First-principles data

formula  case  functional  remark  result
an N vacancy near the interface of Si3N4 on the polar faces of GaN  4.0 Å into the amorphous Si3N4 from interface 2, the N face, (000-1), of GaN against Si3N4, at a site bonded to 3 Si  HSE06  one site in one model; this method missed its lab check  effective U for charge state +1 2.48 eV
hydrogen interstitial (H_i) in the vicinity of the interface between HfO$_2$/SiO$_2$ and Si$_{0.75}$Ge$_{0.25}$(001) coherently strained to silicon  0.4 Å into the Si0.75Ge0.25 from interface 4, the lower (001) face of Si0.75Ge0.25 against SiO2, bonded to 2 Si at charge +1, bonded to 1 Si at charge -1  TASK  one site in one model; the same calculation in HSE06 missed its lab check  effective U for charge state 0 -0.59 eV
interstitial O atom in the vicinity of the a-Al$_2$O$_3$/a-InGaZnO$_4$ interface  0.8 Å into the amorphous InGaZnO4 from interface 1, bonded to 1 O at charge +2, bonded to 1 Al + 1 Ga + 1 Zn at charge -2  TASK  one site in one model; includes a wider rearrangement of the stack; the defect moves or rebonds away from this site; not converged with the cell's size; the same calculation in HSE06 missed its lab check  effective U for charge state 0 -0.73 eV; effective U for charge state -1 -0.09 eV
interstitial H near the interface of Al2O3 on Al0.25Ga0.75N(0001)  5.0 Å into the amorphous Al2O3 from interface 1, the Ga face, (0001), of Al0.25Ga0.75N against Al2O3, bonded to 1 O at charge +1, bonded to 2 Al at charge -1  TASK  one site in one model; the H stays a proton, with its electrons on the stack's own atoms; its depth differs with its charge; the same calculation in HSE06 missed its lab check  effective U for charge state 0 -3.87 eV
C interstitial near SiO$_2$ on polar-face 4H-SiC  6.8 Å into the 4H-SiC from interface 1, the Si face, (0001), of 4H-SiC against SiO2, bonded to 1 C + 2 Si at charge +2, bonded to 1 C + 3 Si at charge -2  HISS  one site in one model; a lower state of another sort isn't counted; the same calculation in HSE06 missed its lab check  effective U for charge state +1 0.76 eV
V_Si near the interface of a pseudomorphic Si$_{0.5}$Ge$_{0.5}$ epilayer on Si(001)  2.0 Å into the Si from interface 1, at a site bonded to 4 Si  HISS  one site in one model; a nearby site is lower; a lower state of another sort isn't counted; the same calculation in HSE06 missed its lab check  effective U for charge state +1 0.32 eV; effective U for charge state 0 0.41 eV; effective U for charge state -1 0.15 eV
molecular O$_2$ at an interstitial site in a-InGaZnO$_4$ with a reduced density of 5.24 g/cm³  at a site beside a void where it rests at charge 0 as a triplet O2 molecule, with O bonded to no metal, and O bonded to Zn at 2.40 Å  r2SCAN  a learned potential made the glass; not checked against measurements, and a related check on crystals missed; one site in one model  effective correlation energy U 0.19 eV
Hf-site Zn near the a-HfO$_2$/a-InGaZn$_4$O$_7$ interface  1.0 Å into the amorphous HfO2 from interface 1, at a site bonded to 5 O  HSE06  one site in one model; this method missed its lab check  effective U for charge state +1 -0.26 eV; effective U for charge state 0 0.69 eV; effective U for charge state -1 -0.44 eV
oxygen interstitial defect in amorphous In-Ga-Zn oxide of metal composition In:Ga:Zn = 1:2:1  at a site where it rests at charge 0 as a peroxide ion, with O bonded to Ga at 1.91 Å, Zn at 1.94 Å, and O bonded to Ga at 1.87 Å  DD-PBE0  a learned potential made the glass; not checked against measurements, and a related check on crystals missed; a single hole may be bound too weakly; one site in one model  effective correlation energy U -0.49 eV
an O vacancy near the interface of monoclinic HfO2(001) on amorphous SiO2  0.5 Å into the monoclinic HfO2 from interface 2, at a site bonded to 2 Hf + 1 Si  TASK  one site in one model; includes a wider rearrangement of the stack; the same calculation in HSE06 missed its lab check  effective U for charge state +1 0.64 eV; effective U for charge state 0 1.43 eV
O-vacancy defect near the interface of an amorphous ZrO$_2$ film on amorphous SiO$_2$  3.1 Å into the amorphous SiO2 from interface 1, at a site bonded to 2 Si  HISS  one site in one model; the same calculation in HSE06 missed its lab check  effective U for charge state +1 -1.13 eV
nitrogen substituting for oxygen in amorphous indium gallium zinc oxide (In:Ga:Zn = 3:1:1)  at an O site originally bonded to Zn at 1.92 Å, In at 2.06 Å, In at 2.08 Å  DD-PBE0  a learned potential made the glass; not checked against measurements, and a related check on crystals missed; a single hole may be bound too weakly; one site in one model  effective correlation energy U 0.15 eV
an interstitial O2 molecule in amorphous In-Ga-Zn oxide (In:Ga:Zn = 2:3:1)  at a site beside a void where it rests at charge 0 as a triplet O2 molecule, with O bonded to no metal, and O bonded to no metal  HSE06  a learned potential made the glass; not checked against measurements, and a related check on crystals missed; one site in one model; includes a lasting rearrangement of the glass  effective correlation energy U -0.05 eV
V_N near the SiO$_2$/GaN(1$\bar{1}$00) interface  6.2 Å into the GaN from interface 2, at a site bonded to 4 Ga  HISS  one site in one model; the same calculation in HSE06 missed its lab check  effective U for charge state +2 -0.02 eV; effective U for charge state +1 2.78 eV; effective U for charge state 0 0.12 eV
self-trapped holes (peroxide, charge state +2) in amorphous Ga-Zn-O (Ga:Zn = 5:1)  on atoms within a few Å of an O site at the top of the valence band, originally bonded to Ga at 1.90 Å, Ga at 1.90 Å, Zn at 2.07 Å, Ga at 2.29 Å  DD-PBE0  a learned potential made the glass; not checked against measurements, and a related check on crystals missed; a single hole may be bound too weakly; one site in one model  effective correlation energy U -0.84 eV
interstitial O in amorphous In-Zn oxide (In:Zn = 2:1)  at a site where it rests at charge 0 as a peroxide ion, with O bonded to Zn at 1.96 Å, In at 2.20 Å, In at 2.56 Å, and O bonded to Zn at 2.03 Å, In at 2.23 Å  HISS  a learned potential made the glass; not checked against measurements, and a related check on crystals missed; a single hole may be bound too weakly; one site in one model  effective correlation energy U -0.34 eV
self-trapped holes (a peroxide at charge +2) in amorphous In-Zn oxide (In:Zn = 1:3)  on atoms within a few Å of an O site at the top of the valence band, originally bonded to Zn at 1.90 Å, Zn at 1.92 Å, Zn at 2.01 Å, Zn at 2.06 Å  HSE06 (relaxed in HSE06)  a learned potential made the glass; not checked against measurements, and a related check on crystals missed; one site in one model  effective correlation energy U -0.93 eV
O-vacancy defect near the interface of an amorphous ZrO$_2$ film on amorphous Al$_2$O$_3$  5.2 Å into the amorphous Al2O3 from interface 2, at a site bonded to 3 Al  r2SCAN  one site in one model; a lower structure may be missing; the same calculation in HSE06 missed its lab check  effective U for charge state +1 -0.55 eV
P_In defect near the interface between HfO$_2$ and In-terminated InP(001)  3.6 Å into the InP from interface 1, the upper cation-terminated (001) face of InP against HfO2, at a site bonded to 4 P  TASK  one site in one model; includes a wider rearrangement of the stack; its depth differs with its charge; the same calculation in HSE06 missed its lab check  effective U for charge state +1 -0.24 eV
interstitial O in amorphous In-Ga-Zn oxide (In:Ga:Zn = 10:1:1)  at a site where it rests at charge 0 as a peroxide ion, with O bonded to In at 2.23 Å, In at 2.25 Å, and O bonded to Zn at 1.97 Å, In at 2.26 Å, In at 2.41 Å  HSE06  a learned potential made the glass; not checked against measurements, and a related check on crystals missed; a single hole may be bound too weakly; one site in one model  effective correlation energy U -0.47 eV
near-interface interstitial H atom in the pseudomorphic Al$_{0.25}$Ga$_{0.75}$N-on-GaN(0001) stack  5.3 Å into the GaN from interface 1, the Ga face, (0001), of GaN against Al0.25Ga0.75N, bonded to 1 N at charge +1, bonded to 3 Ga at charge -1  HSE06  one site in one model; this method missed its lab check  effective U for charge state 0 -1.71 eV
N on O's site in amorphous In-Ga-Zn oxide (In:Ga:Zn = 5:1:6)  at an O site originally bonded to Ga at 1.82 Å, In at 2.15 Å, In at 2.16 Å  HSE06 (relaxed in HSE06)  a learned potential made the glass; not checked against measurements, and a related check on crystals missed; one site in one model; may include the glass's own relaxation  effective correlation energy U -0.16 eV
O interstitial in an amorphous In-Ga mixed oxide (In:Ga = 1:5 by moles of metal)  at a site where it rests at charge 0 as a peroxide ion, with O bonded to Ga at 1.99 Å, Ga at 2.07 Å, and O bonded to Ga at 1.88 Å, Ga at 2.34 Å  HISS  a learned potential made the glass; not checked against measurements, and a related check on crystals missed; a single hole may be bound too weakly; one site in one model; a lower form of another sort isn't counted  effective correlation energy U -0.58 eV
N vacancy near the interface of Si$_3$N$_4$ deposited on the polar faces of Al$_{0.25}$Ga$_{0.75}$N  0.8 Å into the Al0.25Ga0.75N from interface 2, the N face, (000-1), of Al0.25Ga0.75N against Si3N4, at a site bonded to 3 Ga + 1 Si  r2SCAN  one site in one model; not converged with the cell's size; the same calculation in HSE06 missed its lab check  effective U for charge state -2 0.25 eV
substitutional N on the O site in amorphous In-Zn-O (In:Zn = 1:1)  at an O site originally bonded to In at 2.08 Å, In at 2.09 Å, In at 2.26 Å, In at 2.33 Å  DD-PBE0  a learned potential made the glass; not checked against measurements, and a related check on crystals missed; a single hole may be bound too weakly; one site in one model; includes a lasting rearrangement of the glass  effective correlation energy U -0.01 eV
O-vacancy defect near the interface of an amorphous Al$_2$O$_3$ film on amorphous SiO$_2$  0.5 Å into the amorphous SiO2 from interface 1, at a site bonded to 1 Al + 1 Si  HISS  one site in one model; the same calculation in HSE06 missed its lab check  effective U for charge state +1 -1.26 eV
oxygen interstitial defect in amorphous In-Ga-Zn oxide of metal composition In:Ga:Zn = 2:1:2  at a site where it rests at charge 0 as a peroxide ion, with O bonded to Ga at 2.12 Å, In at 2.23 Å, and O bonded to Ga at 1.94 Å, Zn at 1.97 Å  HSE06  a learned potential made the glass; not checked against measurements, and a related check on crystals missed; a single hole may be bound too weakly; one site in one model  effective correlation energy U -0.85 eV
interstitial H atom in the vicinity of the a-Al$_2$O$_3$/a-InGa$_3$Zn$_2$O$_8$ interface  3.0 Å into the amorphous InGa3Zn2O8 from interface 2, bonded to 1 O at charge +1, bonded to 1 Ga + 1 In at charge -1  TASK  one site in one model; not converged with the cell's size; its depth differs with its charge; the same calculation in HSE06 missed its lab check  effective U for charge state 0 -5.88 eV
an N vacancy near the interface of SiO2 on Si3N4  1.8 Å into the amorphous Si3N4 from interface 1, at a site bonded to 3 Si  TASK  one site in one model; the defect moves or rebonds away from this site; the same calculation in HSE06 missed its lab check  effective U for charge state 0 -0.42 eV
O interstitial in an amorphous In-Zn mixed oxide (In:Zn = 1:5 by moles of metal)  at a site where it rests at charge 0 as a peroxide ion, with O bonded to Zn at 2.05 Å, In at 2.39 Å, and O bonded to Zn at 2.03 Å, Zn at 2.22 Å  HSE06  a learned potential made the glass; not checked against measurements, and a related check on crystals missed; a single hole may be bound too weakly; one site in one model  effective correlation energy U -1.06 eV
O-vacancy defect near the interface of an amorphous SiO$_2$ film on amorphous InGaZnO$_4$  1.6 Å into the amorphous SiO2 from interface 1, at a site bonded to 2 Si + 1 Zn  HSE06  one site in one model; a nearby site is lower; a lower state of another sort isn't counted; this method missed its lab check  effective U for charge state +1 -3.69 eV
O vacancy close to the o-Hf$_{0.5}$Zr$_{0.5}$O$_2$(100)/a-SiO$_2$ heterointerface  1.8 Å into the orthorhombic Hf0.5Zr0.5O2 from interface 2, at a site bonded to 1 Hf + 2 Zr  HSE06  one site in one model; not converged with the cell's size; this method missed its lab check  effective U for charge state +1 0.24 eV